crystal & space group & method & formation energy [eV/atom] \\
\hline
HfGeTe$_{3}$ & Pnma & r2SCAN+rVV10 & -0.58 \\